Computed values

Within PBEsol, CdCN2 (C2/m) is found to have an average high-frequency dielectric constant of 4.564 and a long-wavelength index of refraction (isotropic average) of 2.136.
The (0001) surface plane of Ti3Se4 (titanium selenide) (P63/m) (5.3 Å film) was studied in LDA, where its calculated lowest direct band-gap energy E_dir equals 0.172 eV.